First-principles data

Formula & System & Theory & Remark & Edge a of its 12-atom cell [Å] & Edge b of its 12-atom cell [Å] & Edge c of its 12-atom cell [Å] \\
\hline
bulk orthorhombic Pca2_1 Hf$_{0.5}$Zr$_{0.5}$O$_2$ & ordered alloy, at +2% biaxial strain in its (001) plane & r2SCAN+rVV10 & not checked against measurements & 5.350 & 5.136 & 4.998 \\
wurtzite-type Al$_{0.67}$Sc$_{0.33}$N in bulk form & ordered alloy with zigzag chains of the rarer cation, at +1% biaxial strain in its (0001) plane & r2SCAN+rVV10 & not checked against measurements & 5.693 & 5.714 & 4.899 \\
wurtzite-type Zn$_{0.67}$Mg$_{0.33}$O in bulk form & ordered alloy with zigzag chains of the rarer cation, stress-free & r2SCAN+rVV10 & not checked against measurements & 5.607 & 5.609 & 5.167 \\